Q: What does RPBE//rev-vdW-DF2 give for the reaction N2O* → N2* + O* on Mo(110) precovered with 2.3 acac per nm² (1.75 nm² cell, acac: acetylacetonate) (remark: the layer rearranges into a higher form than its reference, and a lower one may exist; an adsorbed state may be short-lived; it may split as it lands; the layer has a lower arrangement that the search missed)?
A: The E<sub>a</sub> from the adsorbed reactant is 0.03 eV.

Task: estimate the RPBE//rev-vdW-DF2 result for CH<sub>3</sub>CH<sub>2</sub>OH* → CH<sub>2</sub>CH<sub>2</sub>OH* + H* on Ru(0001) at an hfac precoverage of 1.3 nm⁻² (1.59 nm² cell, hfac: hexafluoroacetylacetonate).
Answer: E<sub>a</sub> from the adsorbed reactant 0.97 eV and reverse activation barrier from the separately adsorbed products 0.74 eV

Q: What does rev-vdW-DF2 give for the splitting of adsorbed SiH<sub>3</sub>Cl into adsorbed SiH<sub>3</sub> and one chlorine adatom on Si-terminated NiSi<sub>2</sub>(111) with silicon predeposited at an areal density of 15.6 atoms/nm² (simulation cell of 1.15 nm² in the surface plane) (remark: this method missed its lab check on clean surfaces' barriers)?
A: The E<sub>a</sub> from the adsorbed reactant is 0.71 eV, the E<sub>TS</sub> − E(gas-phase reactant) is 0.45 eV and the coverage-induced shift of the transition-state energy from its clean-surface value, both relative to the gas phase is 0.20 eV.

Task: estimate the r2SCAN+rVV10//rev-vdW-DF2 result for the reaction Rh(acac)(cod)* → Rh(cod)* + acac* on Rh(211) precovered with 11.2 H per nm² (1.78 nm² cell, acac: acetylacetonate, cod: 1,5-cyclooctadiene) (remark: the same calculation in rev-vdW-DF2 missed its lab check on clean surfaces' barriers; only an estimate, as no saddle converged; the slab's lower magnetic state isn't used).
Answer: E<sub>a</sub> from the adsorbed reactant 0.51 eV

Q: What does r2SCAN+rVV10//rev-vdW-DF2 give for the reaction Ru(tmm)(CO)3* → Ru(CH2C(CH)CH2)(CO)3* + H* on Al-terminated RuAl(100) precovered with 6.2 CH3 per nm² (1.61 nm² cell, tmm: trimethylenemethane) (remark: the same calculation in rev-vdW-DF2 missed its lab check on clean surfaces' barriers; the barrier may be too high, as the path starts above the reactants' lowest state; the barrier may be too low, as DFT didn't follow the whole path)?
A: The E<sub>a</sub> from the adsorbed reactant is 2.07 eV, the E<sub>TS</sub> − E(gas-phase reactant) is 1.25 eV and the coverage-induced shift of the transition-state energy from its clean-surface value, both relative to the gas phase is 1.45 eV.

Task: estimate the optB88-vdW//rev-vdW-DF2 result for the fragmentation of adsorbed Ni(CH<sub>3</sub>)Cl into NiCl and CH<sub>3</sub> adspecies on Al-terminated Ni<sub>2</sub>Al<sub>3</sub>(10-11) (remark: the same calculation in rev-vdW-DF2 missed its lab check; the saddle has no imaginary mode on a rigid slab).
Answer: E<sub>a</sub> from the adsorbed reactant 0.24 eV

Task: estimate the rev-vdW-DF2 result for the decomposition of surface-bound Ir(CH<sub>2</sub>CHCH<sub>2</sub>)(CO)<sub>3</sub> to surface-bound Ir(CH<sub>2</sub>CHCH)(CO)<sub>3</sub> and hydrogen adatom on Ir(100) (remark: this method missed its lab check; it probably has a faster way to split).
Answer: E<sub>a</sub> from the adsorbed reactant 0.50 eV and E<sub>TS</sub> − E(gas-phase reactant) -4.61 eV

Q: What does r2SCAN+rVV10//rev-vdW-DF2 give for the surface reaction SiH<sub>4</sub>_ad → SiH<sub>3</sub>_ad + H_ad on Si-terminated MoSi<sub>2</sub>(112) (tetragonal phase) in the presence of 8.1 coadsorbed Cl per nm² (simulation cell of 1.24 nm² in the surface plane) (remark: the same calculation in rev-vdW-DF2 missed its lab check on clean surfaces' barriers; the surface itself rearranges; the layer has a lower arrangement that the search missed; the layer rearranges into a higher form than its reference, and a lower one may exist; may include a further rebuilding of the surface; a lower path, on which other bonds change too, may exist)?
A: The E<sub>a</sub> from the adsorbed reactant is 1.15 eV.

Q: What does optB88-vdW//rev-vdW-DF2 give for the reaction CoH(PF<sub>3</sub>)<sub>4</sub>* → CoH(PF<sub>3</sub>)<sub>3</sub>* + PF<sub>3</sub>* on Co/Si-terminated CoSi(100) precovered with 6.4 Cl per nm² (simulation cell of 1.56 nm² in the surface plane) (remark: the same calculation in rev-vdW-DF2 missed its lab check on clean surfaces' barriers)?
A: The E<sub>a</sub> from the adsorbed reactant is 1.20 eV and the E<sub>TS</sub> − E(gas-phase reactant) is 0.46 eV.

Task: estimate the RPBE//rev-vdW-DF2 result for the reaction Al(N(CH3)2)2* → Al(N(CH3)2)* + N(CH3)2* on Al-terminated θ-CuAl2(001) precovered with 13.7 O per nm² (simulation cell of 1.46 nm² in the surface plane) (remark: the surface itself rearranges; the layer rearranges into a lower form than its reference; the layer has a lower arrangement that the search missed; the saddle has no imaginary mode on a rigid slab; counts from the reactant's rearranged layer; may include a further rebuilding of the surface).
Answer: E<sub>a</sub> from the adsorbed reactant 0.12 eV

Task: estimate the RPBE//rev-vdW-DF2 result for the reaction Zr(N(CH3)2)3(Cp)* → Zr(N(CH3)2)3* + (Cp)* on Si-terminated ZrSi2(021) (axes c < a < b) (remark: the path may rise further; only an estimate, as no saddle converged; the reactant is unbound in this method, so this means little).
Answer: E<sub>a</sub> from the adsorbed reactant 0.97 eV

Task: estimate the optB88-vdW//rev-vdW-DF2 result for the reaction acac* → CH3C(CH)O* + CH3CO* on Co/Si-terminated CoSi2(110) (acac: acetylacetonate) (remark: the same calculation in rev-vdW-DF2 missed its lab check).
Answer: E<sub>a</sub> from the adsorbed reactant 0.61 eV

Task: estimate the r2SCAN+rVV10//rev-vdW-DF2 result for CHCHNH<sub>2</sub>_ads → CHCHNH_ads + H_ads on aluminum-terminated NiAl(100) (remark: the same calculation in rev-vdW-DF2 missed its lab check).
Answer: E<sub>a</sub> from the adsorbed reactant 1.30 eV

Task: estimate the r2SCAN+rVV10//rev-vdW-DF2 result for the Si<sub>3</sub>H<sub>8</sub>* → SiH<sub>3</sub>SiH<sub>2</sub>SiH<sub>2</sub>* + H* step on PtSi(011) with Si termination, axes b < a < c, and 5.1 F per nm² preadsorbed (simulation cell of 1.58 nm² in the surface plane) (remark: the same calculation in rev-vdW-DF2 missed its lab check on clean surfaces' barriers; it may split as it lands).
Answer: E<sub>a</sub> from the adsorbed reactant 0.40 eV

Task: estimate the optB88-vdW//rev-vdW-DF2 result for the elementary step Al(CH<sub>3</sub>)<sub>3</sub>* → Al(CH<sub>3</sub>)<sub>2</sub>* + CH<sub>3</sub>* on Al<sub>3</sub>Sc(111) (Al/Sc termination) precovered with 3.0 Cp per nm² (simulation cell of 2.03 nm² in the surface plane) (remark: the same calculation in rev-vdW-DF2 missed its lab check on clean surfaces' barriers; the surface itself rearranges; may include a further rebuilding of the surface).
Answer: E<sub>a</sub> from the adsorbed reactant 0.76 eV, reverse activation barrier from the separately adsorbed products 1.12 eV and E<sub>TS</sub> − E(gas-phase reactant) 0.06 eV

Q: What does optB88-vdW//rev-vdW-DF2 give for the reaction HfH(cyclo[CCHCHCHCH])CpCl* → HfH(cyclo[CCHCHCHCH])Cl* + (Cp)* on Hf/N-terminated HfN(100) (remark: the same calculation in rev-vdW-DF2 missed its lab check; the barrier may be far too high, as the path may not begin at the reactant's lowest pose; the saddle is mainly another motion than the bond's breaking)?
A: The E<sub>a</sub> from the adsorbed reactant is 0.83 eV.